Formula; Method; one-dimensional rms displacement of Cd atoms at 298 K [Å]; one-dimensional rms displacement of In atoms at 298 K [Å]; one-dimensional rms displacement of O atoms at 298 K [Å]
spinel cadmium indium oxide; r²SCAN; 0.083; 0.072; 0.080